Calculated properties

HSE06 on r²SCAN+rVV10 geometries run on Pca2₁ HfO₂ with Y on 6.25% and Nb on 6.25% of the cation sites, (001) thin film, +2% epitaxial strain, one Hf₂₈Y₂Nb₂O₆₄ SQS supercell, lowest unconstrained path found for ferroelectric switching of 32 f.u. (remark: not checked against measurements; the path passes a structure below both polar states; its saddle is one of uniform reversal) finished: polarisation switching barrier = 2.2 meV per formula unit
PBEsol on HSE06 geometries run on diamond cubic Si [Fd-3m], Zn on Si's site next to interstitial Cr, charge +1, spin 3/2, about C3v symmetry, nucleus: Cr with 1 Zn at 2.45 Å and 9 Si at 2.57 to 2.87 Å, part of the defect and with the most spin (remark: may be spin-contaminated) finished: Voronoi spin population of the atom = 2.721 electrons
G0W0@ωB97X-D3(BJ)//ωB97X-D3(BJ) run on gaseous Si(OMe)(OEt), name: ethoxo(methoxo)silicon (remark: not checked against measurements) finished: ionization energy of occupied level 14, counted from the highest, degenerate levels grouped = 20.7 eV, ionization energy of occupied level 15, counted from the highest, degenerate levels grouped = 22.7 eV, ionization energy of occupied level 16, counted from the highest, degenerate levels grouped = 24.2 eV, ionization energy of occupied level 17, counted from the highest, degenerate levels grouped = 30.8 eV, ionization energy of occupied level 18, counted from the highest, degenerate levels grouped = 31.4 eV
B3LYP-D4/C-PCM run on the first transition state in the aqueous cleavage of the In-As bond of In(OH)2(H2O)-AsH2 (a cluster model of InAs) by HCl, 3 further explicit waters, etchant at 1 mol/L, its parts already together, a path on which the metal first binds the new group; at this point: In-Cl forms and In-O breaks finished: In–As distance to the leaving group = 2.588 angstrom, magnitude of the imaginary frequency ν‡ = 48 cm⁻¹, internuclear distance of the nascent In–Cl bond = 3.055 angstrom, bond angle between the attacking and departing groups = 95 degrees
PBE0-D3(BJ)/SMD//B3LYP-D4 with 12 explicit outer waters run on displacement of 2 H₂O from aqueous [Mn(C₃H₂O₄)(H₂O)₄] by C₃H₂O₄²⁻ to form [Mn(C₃H₂O₄)₂(H₂O)₂]²⁻, ligand, in any protonation state: malonate (remark: the same calculation in ωB97M-V/SMD missed its lab check; the method's mean absolute error on like measurements is 3.3 log units) finished: log10 K_assoc at T = 25 °C = 2.0
r²SCAN run on ZrSiO₄ [I4₁/amd], aluminum on the silicon site adjacent to phosphorus on the silicon site, lowest-energy structure taken separately for each charge (remark: the pair may not be bound; not checked against measurements) finished: P_min (q = -2, EF at VBM), lowest principal value of the elastic dipole tensor Pij (P > 0 for expansion) = 11.0 eV, middle eigenvalue of the elastic dipole tensor, charge state -2, EF at the valence band maximum (positive for lattice expansion) = 13.1 eV, P_max(q = -2, EF = E_VBM), largest eigenvalue of the elastic dipole tensor (positive = expansion) = 27.8 eV
rev-vdW-DF2 run on atomic aluminum adsorbed on a freestanding buckled honeycomb monolayer of antimony (remark: depends on the cell's size; its spin or shape changed in this method; not checked against measurements) finished: binding energy of the free neutral atom to the sheet (positive if bound) = 2.13 eV
RPBE ΔSCF on r²SCAN+rVV10 geometries run on bare Cu(100), surface Cu atom (bonded to 8 Cu, and to N of the adsorbate; 0.1 Å above the adsorbate-free surface's top heavy atom; one of 2 alike) beside the adsorbed product of the step NH3 → NH2* + H* (NH3 dissociates at a bond to H), coverage 0.99 per nm² (remark: the product may have lower forms) finished: Cu 2p3/2 binding energy (referenced to the Fermi level, calibrated to one measured line) = 932.40 eV, copper 2p3/2 core-electron binding energy shift (ΔCEBE) from the same level in the substrate = -0.41 eV
LC-ωPBE-D3(BJ)/SMD//B3LYP-D4 run on the aqueous cleavage of the Zr-O bond of ZrF3-OSi(OH)3 (a cluster model of a silicate of Zr) by F⁻, 3 further explicit waters, etchant at 1 mol/L, a path on which the metal first binds the new group (remark: this method missed its lab check; no saddle was found, so a constrained structure stands in for it; includes the metal's uptake of water; the metal may hold too few waters; forms with a further bridge, which can be much lower, were left out) finished: relative Gibbs energy of TS3 (Zr-O scission, 25 °C, separated reactants = 0) = -45.9 kJ mol⁻¹
r²SCAN run on Ni₃Si (nickel silicide) [Pm3̄m], bismuth diffusion via vacancies, Bi substituting for Ni together with an Ni vacancy as the initial state, whose lowest-energy solute-vacancy complex places Bi on an Si site (remark: not checked against measurements; an upper bound; activation energies built on it missed their lab check) finished: Em (3D) = 2.49 eV, peak energy of the highest impurity–vacancy exchange step, measured from the most strongly bound impurity–vacancy pair = 1.44 eV
ωB97M-V//r²SCAN+rVV10 run on amorphous SiO₂ with 4.1 F/nm², ligand transfer F* + HCOOH → HCOO* + HF, which hands HCOO to a top Si atom (originally bonded to 3 O and 1 F), simulation cell with a 1.45 nm² cross-section parallel to the surface (remark: r2SCAN+rVV10 missed its lab check on barriers; one patch of a glass that a learned potential made; the surface is metastable, as it has a lower form) finished: energy barrier from the adsorbed state = 1.14 eV, ΔETS (relative to the separated reactants) = 0.54 eV, ETS − E_products(ads) = 0.53 eV, effective barrier including desorption, defined as the largest rise from any state to a later state = 1.14 eV
r²SCAN ΔSCF run on o-phase Hf₀.₅Zr₀.₅O₂ with W(001) top and bottom electrodes and 6.0 added O per nm², Zr atom (bonded to 6 O at 2.07 to 2.25 Å and 1 F at 2.13 Å; bonded to the added F; 2.8 Å into the orthorhombic Hf0.5Zr0.5O2 from the electrode's outer plane that the polarization points towards) at F on O's site (2.4 Å into the orthorhombic Hf0.5Zr0.5O2 from the electrode's outer plane that the polarization points towards) in a stack (remark: atoms' shifts narrowly missed their lab check; one small model of the interface; the stack has a lower, rebuilt form; a final state screened by an electron from the metal, up to 1 eV under the poorly screened one; the oxide's binding energies are probably too high) finished: Zr 3d core-level shift relative to the free ZrF₄ molecule (solid BE from EF, molecular BE from E_vac) = -9.69 eV
RPBE on r²SCAN geometries run on Ti5Si3 [P63/mcm], Sb migration by the interstitial mechanism (remark: not checked against measurements) finished: Em along [001] = 2.91 eV, upper bound on the migration barrier for three-dimensional diffusion = 6.12 eV, formation energy of the highest transition state for Sb migration, referenced to bulk Sb = 3.57 eV, energy cost of the true interstitial over the most stable form, where it replaces a host atom on its site = 0.90 eV, activation energy for migration as a true interstitial, with no stop on a host atom's site = 2.01 eV
r²SCAN+rVV10//rev-vdW-DF2 run on the reaction Ru(CH2CHCHCH2)(PhEt)* → Ru(CH2CHCHCH)(PhEt)* + H* on Ru(10-15) precovered with 1.2 PhEt per nm², 1.69 nm² cell, PhEt: ethylbenzene (remark: the same calculation in rev-vdW-DF2 missed its lab check on clean surfaces' barriers; an adsorbate's ring lies on the surface, and has nearly left its metal) finished: reaction barrier measured from the adsorbed reactant = 0.41 eV
HSE06 run on m-HfO₂, carbon on the oxygen site adjacent to interstitial copper, charge 0, spin 1/2, on the O site with 4 Hf at a mean 2.20 Å, about C1 symmetry, nucleus: Hf with 6 O at 2.04 to 2.31 Å and 1 C at 2.21 Å, 2.21 Å from the atom with the most spin (remark: hardly checked against measurements for such a metal; the isotropic part lacks core polarization) finished: isotropic component of the ¹⁷⁷Hf hyperfine tensor = -9.06 MHz, ¹⁷⁷Hf dipolar HFC A_dip (A∥ = A_iso + 2A_dip) = 1.36 MHz
PBEsol on HSE06 geometries run on alpha-Al₂O₃, sodium on the aluminum site, charge 0, spin 1, about C1 symmetry, nucleus: Na with 6 O at 2.04 to 2.24 Å, part of the defect, 2.1 Å from the atom with the most spin finished: sodium-23 electric quadrupole coupling constant eQV_zz/h = -4.44 MHz, Voronoi spin population of the atom = 0.022 electrons